Computed values

Crystal	Symmetry	Case	Method	Remark	Result
gallium mononitride (GaN)	P6_3mc, No. 186	substitutional Bi solute on the N site at the (0001) growth fault (I1), q = 0	PBEsol on r²SCAN geometries	not checked against measurements	segregation energy (on the site nearest the fault plane, negative if bound) -0.039 eV; segregation energy (on the lowest site near the fault, negative if bound) -0.073 eV
boron monophosphide (BP)	F-43m, No. 216	Si_B at the (111) CTB, rotation-type twin, total supercell charge +1	r²SCAN (VASP)	not checked against measurements; uncertain by about 0.005 eV from the potential step across the fault	segregation energy (on the site nearest the fault plane, negative if bound, from the side of the polar fault on which the guest's energy is lower) -0.050 eV
single Sn-for-Ta substitution 1.2 Å under the terminating Si plane of TaSi2(10-12)	-	relaxed Sn position: off-site	RPBE on rescaled rev-vdW-DF2 geometries	the same calculation in rev-vdW-DF2 missed its lab check on pure metals; reference state: metastable, as a structure with a displaced host atom lies lower	segregation energy (from the like site 4.2 Å deep, negative if this site is favored) -3.16 eV
scandium trialuminide (Al3Sc)	Pm-3m, No. 221	Co substituting for Sc at the (111) antiphase boundary, R = 1/2[1-10]	RPBE on r²SCAN geometries	not checked against measurements; the reference site may not be converged; a lower structure may be missing; this method finds another magnetic state	segregation energy (on the site nearest the fault plane, negative if bound) -0.456 eV